DFT results

- SiO2 on Si(111), Si atom (bonded to 1 H at 1.52 Å, 1 O at 1.69 Å and 3 Si at 2.36 to 2.49 Å; bonded to the added H; 0.4 Å into the Si from the interface) at interstitial H (charge -1; 0.6 Å into the amorphous SiO2 from the interface) in a stack: r2SCAN ΔSCF on HSE06 geometries (remark: atoms' shifts narrowly missed their lab check; one small model of the interface; a lower structure may be missing; the frozen core made Si's shifts 12% too large in test molecules) ΔBE(Si 2p) vs. the interior mean of defect-free Si 0.09 eV